First-principles data

At the SOGGA level, a substitutional Ta impurity at the Zr site in Co3 Si4 Zr2 (P2₁/c, no. 14) (1/8 substitution) (remark: doubtful: it includes the strain energy of another functional's geometry) shows an energy of substitution of 0.88 eV.
According to r2SCAN, a substitutional Zn impurity at the Al site in Al2 Ni3 Sr1 (P6/mmm, no. 191) (1/12 substitution) has an energy of substitution of 0.63 eV.